DFT results

Q: What does binary-encounter-Bethe (BEB) theory on Hartree-Fock orbitals with an ωB97M-V threshold give for gaseous Rh(CO)(NO) (name: carbonyl(nitrosyl)rhodium) (remark: not checked against measurements; its ionization threshold is unsure; Hartree-Fock's electronic state may differ from DFT's)?
A: The total electron-impact ionization cross section at 10 eV is 0.209 Å², the total electron-impact ionization cross section at 12 eV is 0.791 Å², the total electron-impact ionization cross section at 15 eV is 1.92 Å², the total electron-impact ionization cross section at 20 eV is 3.67 Å², the total electron-impact ionization cross section at 30 eV is 6.83 Å² and the total electron-impact ionization cross section at 50 eV is 9.77 Å².